| Crystal | Space group | Functional | X-ray linear dichroism (XLD) at the phosphorus K edge [Mb] | BSE core-exciton binding energy of the first P K-edge peak [eV] |
|---|---|---|---|---|
| Ca3AsP2 | P-62m, no. 189 | BSE on r2SCAN | 0.60 | 0.6 |
| P | P-1 | BSE on r2SCAN | 0.52 | 1.1 |
| Sn2Be2As3P | C2, no. 5 | BSE on r2SCAN | 0.50 | 0.0 |
| CeLi2P2 | P-3m1, no. 164 | BSE on r2SCAN | 0.08 | -0.1 |
| Li2KP | Pmmn, no. 59 | BSE on r2SCAN | 0.31 | -0.3 |
| SbPOF8 | P2_1/c, no. 14 | BSE on r2SCAN | 1.08 | 2.3 |